Computed values

Within DFT-r2SCAN, Ag_i^0 in trigonal PtNiAgAl3 (#156) (24-atom cell) (remark: doubtful: a label or description may not fit the structure that was computed) is found to have a DOS near E_F (about ±0.4 eV) of 0.337 states/eV per atom.